Computed values

Q: What does r2SCAN give for tetragonal KNa4Ca4(AsO4)4F (#82)?
A: The shear modulus is 35 GPa and the Young's modulus is 89 GPa.

Task: estimate the r2SCAN result for PtRe2O6 (P-31m).
Answer: density 11.63 g/cm³, energy above competing phases 263 meV/atom and cohesive energy 5.51 eV/atom

Q: What does r2SCAN give for triclinic K4NaLiP18 (#1)?
A: The shear modulus is 7 GPa and the Young's modulus is 18 GPa.

Q: What does r²SCAN+rVV10 give for orthorhombic IrGe2 (#64)?
A: The shear modulus is 68 GPa and the Young's modulus is 180 GPa.

Task: estimate the r2SCAN result for rhombohedral Zn2Sc2O5(11-20) surface (#160).
Answer: surface energy 1.08 J/m2

Q: What does r²SCAN+rVV10 give for orthorhombic InSi2P (#29)?
A: The formation energy is -0.13 eV/atom.

Q: What does r²SCAN, with independent particles give for orthorhombic Sr2NiIr2 (#71)?
A: The film's extinction coefficient k at 193 nm is 1.58 and the film's refractive index n at 193 nm is 1.18.

Q: What does HSE06+D3 give for orthorhombic RaCd2Sb2 (#62)?
A: The magnetic moment is 0.00 μB/atom.

Q: What does r2SCAN give for tetragonal KAuAl2Te4 (#142)?
A: The shear modulus is 10 GPa and the Young's modulus is 25 GPa.

Q: What does r2SCAN give for orthorhombic ZnPt3O7 (#31)?
A: The shear modulus is 46.1 GPa and the Young's modulus is 122 GPa.

Task: estimate the HSE06 result for Lu4HfGe2O12 (Cm).
Answer: theoretical least direct gap 5.97 eV, theoretical band gap with spin-orbit coupling 5.87 eV, density 8.98 g/cm³ and energy above competing phases -9 meV/atom

Task: estimate the r2SCAN result for rhombohedral GaGeSiP (#160).
Answer: volume 20.9 Å³/atom

Q: What does Boltzmann equation in r²SCAN give for triclinic K6NaGeVO8 (#2)?
A: The share of the lattice thermal conductivity that is tunnelling between modes at 300 K by the Boltzmann equation in r2SCAN is 54.18 %, the ratio of the best direction's lattice thermal conductivity to the worst's at 300 K by the Boltzmann equation in r2SCAN is 1.24, the lattice thermal conductivity in its worst direction at 300 K by the Boltzmann equation in r2SCAN is 0.70 W/(m K), the mean width of the phonons, as a share of their frequency, at 300 K by the Boltzmann equation in r2SCAN is 7.21 % and the mean lattice thermal conductivity in r2SCAN at 300 K is 0.78 W/(m K).

Task: estimate the HSE06 result for 6H-aluminum arsenide (#186).
Answer: theoretical band gap 2.31 eV
Experimentally, AlAs (F-43m) has a band gap of 2.16 eV (298 K).

Q: What does r²SCAN with the gap of HSE06, with independent particles give for monoclinic K14TlY10Sc5S30 (#12) (gap: HSE06, wavelength: 193, period: 100, width: 30, height: 150)?
A: The film's refractive index n at 193 nm is 2.18 and the film's extinction coefficient k at 193 nm is 1.18.

Q: What does r²SCAN+U give for LiMoO3 (Cc)?
A: The theoretical least direct gap is 0.80 eV.

Q: What does PBEsol give for tetragonal Sc9CO8 (#139)?
A: The bulk modulus is 189 GPa.

Task: estimate the r²SCAN+rVV10 result for monoclinic K2Sb4S7 (#15).
Answer: theoretical band gap 1.60 eV

Q: What does r²SCAN+rVV10 give for Nb5Ni4P4 (I4/m)?
A: The theoretical band gap is 0.00 eV.

Task: estimate the r2SCAN result for YTa2NbO6 (Ama2).
Answer: formation energy -2.98 eV/atom

Task: estimate the r2SCAN result for monoclinic HfTiNb4O8N4(130) surface (#12).
Answer: ionization potential 6.42 eV

Task: estimate the AMSET without the carriers' screening of phonons (r²SCAN's bands fitted to HSE06's, with spin-orbit coupling) result for orthorhombic In4Te2S (#58) (temperature: 300, bands: hse06, carriers: electrons, doping: 19).
Answer: mobility of electrons at 300 K by AMSET 123 cm²/(V s), mobility of electrons at 300 K by AMSET along the second-best axis 93 cm²/(V s), share of polar phonons in the pure crystal's scattering of electrons at 300 K 98 %, rate at which polar phonons scatter electrons in the pure crystal at 300 K 58.7 per ps, mobility with 10¹⁹ electrons per cm³ at 300 K by AMSET 102 cm²/(V s) and conductivity with 10¹⁹ electrons per cm³ at 300 K by AMSET 164 S/cm

Task: estimate the r2SCAN result for the (001) surface of YZnGa2 (Cmcm).
Answer: work function 4.31 eV

Q: What does r²SCAN+U give for monoclinic Ni11O12 (#12) (remark: the magnetic order is undecided)?
A: The largest atomic moment is 1.66 μB, the magnetisation is 0.11 T, the size of the spin polarisation at Fermi level is 100 % and the lead of parallel spins over the best other order is -65 meV per magnetic atom.

Task: estimate the r2SCAN result for trigonal RbHg2AlTe4(10-12) surface (#152).
Answer: surface energy 0.21 J/m2

Q: What does strained cells' stresses (r²SCAN+rVV10) give for Ag2MgGeTe4 (I-42m) (temperature: 300, bands: hse06, carriers: holes, doping: 19)?
A: The longitudinal modulus, as AMSET was given it is 62 GPa.

Q: What does r2SCAN give for Pd2TiO6 (C2/m) (temperature: 300)?
A: The mean lattice thermal conductivity with one isotope of each element at 300 K by the Boltzmann equation in r2SCAN is 4.22 W/(m K), the share of the heat-carrying phonons' scattering that is by four-phonon collisions at 300 K by the Boltzmann equation in r2SCAN is 26.4 % and the free path beyond which half of the heat is carried at 300 K by the Boltzmann equation in r2SCAN is 7.7 nm.

Task: estimate the r2SCAN result for orthorhombic ZnBe7O8 (#36).
Answer: density 3.61 g/cm³, energy above competing phases 38 meV/atom and cohesive energy 5.95 eV/atom

Task: estimate the r2SCAN result for trigonal Nb9Ge2Sb(10-12) surface (#165).
Answer: work function 3.72 eV

Task: estimate the r²SCAN+U result for monoclinic TiTaO4 (#7).
Answer: largest atomic moment 0.68 μB, magnetisation 0.00 T and lead of parallel spins over the best other order -1.8 meV per magnetic atom

Q: What does r2SCAN give for cubic Zn3NF3 (#221)?
A: The density is 5.81 g/cm³, the energy above competing phases is 50 meV/atom and the cohesive energy is 3.35 eV/atom.

Task: estimate the r2SCAN result for rhombohedral Li2BaNd2Sc2Te6 (#166).
Answer: bulk modulus 48 GPa